DFT results

SrSb2Fe2O7 (space group R32) by DFT (r2SCAN) → largest spin moment on one atom 3.930 μB
MnEuSi2O6 (space group C2/c) by PBE+U → largest spin moment on one atom 6.740 μB
FeSnVO6 (space group P42nm) by PBE+U → largest spin moment on one atom 4.300 μB
PbCo2Re6O18 (space group R-3m) by PBE+U → largest spin moment on one atom 1.990 μB